formula & case & functional & remark & thermochemical threshold at 0 K [eV] \\
\hline
InH(NiPr$_{2}$) + H⁺ + 2e⁻ channel in the electron ionization of gas-phase InH$_{2}$(NiPr$_{2}$) & - & r²SCAN-D4//ωB97X-D3(BJ) & not checked against measurements & 16.50 \\
gas-phase dissociative electron attachment e⁻ + MoCl4(OtBu) → MoCl4⁻ + OtBu & - & PBE0-D3(BJ)//ωB97X-D3(BJ) & not checked against measurements & -0.30 \\
gas-phase electron-impact dissociative ionization e + GaCl$_{3}$(AsH$_{3}$) → GaCl$_{2}$(AsH$_{3}$)⁺ + Cl + 2e & - & CCSD(T)//ωB97X-D3(BJ) & not checked against measurements & 11.06 \\
gas-phase dissociative ionization e⁻ + Hf(vinyl)Cl3 → Hf(vinyl)Cl2⁺ + Cl + 2 e⁻ & - & r²SCAN-D4//ωB97X-D3(BJ) & not checked against measurements & 12.18 \\
gas-phase RuF2⁺ production via e⁻ + RuF2(OH) → RuF2⁺ + OH + 2e⁻ & - & B2GP-PLYP-D3(BJ)//ωB97X-D3(BJ) & not checked against measurements & 12.79 \\
polar dissociation of an isolated C$_{2}$F$_{5}$Cl molecule to CF$_{2}$Cl⁺ and CF$_{3}$⁻ by electron impact & parent molecule: chloropentafluoroethane & r²SCAN-D4//ωB97X-D3(BJ) & not checked against measurements & 10.65 \\
dissociative electron attachment to gas-phase SiBr$_{2}$I yielding I⁻ and SiBr$_{2}$ & - & PBE0-D3(BJ)//ωB97X-D3(BJ) & not checked against measurements & -1.31 \\
dissociative electron attachment to gas-phase HfCl$_{4}$(AsH$_{3}$) yielding Cl⁻ and HfCl$_{3}$(AsH$_{3}$) & - & ωB97M-V//ωB97X-D3(BJ) & not checked against measurements & 1.53 \\
the gas-phase dissociative ionization e⁻ + GeCl2(PMe3) → GeCl2⁺ + PMe3 + 2 e⁻ & - & ωB97M-V//ωB97X-D3(BJ) & not checked against measurements & 11.20 \\
gas-phase dissociative electron attachment e⁻ + GaMe(OiPr) → GaMe + OiPr⁻ & - & PBE0-D3(BJ)//ωB97X-D3(BJ) & not checked against measurements & 0.68 \\
gas-phase dissociative ionization e⁻ + HfH(NMe2)3 → Hf(NMe2)3 + H⁺ + 2 e⁻ & - & PBE0-D3(BJ)//ωB97X-D3(BJ) & not checked against measurements & 17.05 \\
gas-phase dissociative electron attachment e⁻ + C3H6 → allyl⁻ + H & parent molecule: propene, allyl: allyl radical & CCSD(T)//ωB97X-D3(BJ) & not checked against measurements & 3.24 \\
polar dissociation of an isolated WF(NH$_{2}$) molecule to WF⁺ and NH$_{2}$⁻ by electron impact & - & B2GP-PLYP-D3(BJ)//ωB97X-D3(BJ) & not checked against measurements; a ground state's spin is unsure & 11.90 \\
gas-phase dissociative ionization e⁻ + nBu → C2H5⁺ + C2H4 + 2 e⁻ & parent molecule: butyl radical & B2GP-PLYP-D3(BJ)//ωB97X-D3(BJ) & not checked against measurements & 8.99 \\
gas-phase dissociative ionization e⁻ + AlMe(OiPr) → AlMe + OiPr⁺ (rearranged) + 2 e⁻ & - & PBE0-D3(BJ)//ωB97X-D3(BJ) & not checked against measurements & 9.05 \\
gas-phase ion-pair formation e⁻ + SnMe(OH) → Sn(OH)⁺ + CH3⁻ + e⁻ & - & PBE0-D3(BJ)//ωB97X-D3(BJ) & not checked against measurements & 9.22 \\
gas-phase electron-impact dissociative ionization e + CF$_{3}$CO → CF$_{2}$CO⁺ + F + 2e & parent molecule: trifluoroacetyl radical & PBE0-D3(BJ)//ωB97X-D3(BJ) & not checked against measurements & 13.06 \\
gas-phase ion-pair formation e⁻ + Ga(OMe) → Ga⁺ + OCH3⁻ + e⁻ & - & PBE0-D3(BJ)//ωB97X-D3(BJ) & not checked against measurements & 8.56 \\
gas-phase dissociative ionization e⁻ + GaH2(SiMe3) → GaH2 + SiMe3⁺ + 2 e⁻ & - & CCSD(T)//ωB97X-D3(BJ) & not checked against measurements & 9.24 \\
gas-phase dissociative electron attachment e⁻ + TiEtCl → TiCl⁻ + C2H5 & - & PBE0-D3(BJ)//ωB97X-D3(BJ) & not checked against measurements & 1.48 \\
gas-phase electron-impact dissociative ionization e + SOBr$_{2}$ → SOBr⁺ + Br + 2e & - & CCSD(T)//ωB97X-D3(BJ) & not checked against measurements & 10.88 \\
AlCl2(C2H4)⁺ formation from gas-phase AlCl3(C2H4) (e⁻ + AlCl3(C2H4) → AlCl2(C2H4)⁺ + Cl + 2e⁻) & - & CCSD(T)//ωB97X-D3(BJ) & not checked against measurements & 11.60 \\
gas-phase ion-pair formation e⁻ + GeH2(PMe3) → GeH(PMe3)⁺ + H⁻ + e⁻ & - & PBE0-D3(BJ)//ωB97X-D3(BJ) & not checked against measurements & 8.40 \\
gas-phase ion-pair formation e⁻ + SnMe3(OMe) → SnMe2(OMe)⁺ + CH3⁻ + e⁻ & - & ωB97M-V//ωB97X-D3(BJ) & not checked against measurements & 9.41 \\